First-principles data

NH₂/(2×2)-O/Pt(111) with a quarter monolayer of fcc-site O, molecular adsorption, coverage 0.94 nm⁻² by rev-vdW-DF2 => shortest N_ads–Pt_surf bond distance 2.06 Å